Task: estimate the modified Tersoff (force field) result for open-framework silicon (Si24) (remark: doubtful: it relaxed to a cell whose proportions differ from the given one's by over 8%).
Answer: energy relative to the diamond structure 153.5 meV/atom

Q: What does GFN1-xTB (tight binding) give for Sn [Fm-3m]?
A: The energy relative to the diamond structure is -1228 meV/atom.